DFT results

Q: What does r2SCAN+rVV10 give for Ge,Ce-codoped polar orthorhombic ZrO2 (Pca2₁) with 6.25% Ge and 6.25% Ce on the cation sites (unstressed, disorder represented by a single Zr28Ge2Ce2O64 quasirandom cell)?
A: The effective coordination number of Ge is 5.2, the mean bond length of Ge is 1.912 Å, the effective coordination number of Zr is 6.4, the mean bond length of Zr is 2.135 Å, the effective coordination number of Ce is 6.6 and the mean bond length of Ce is 2.256 Å.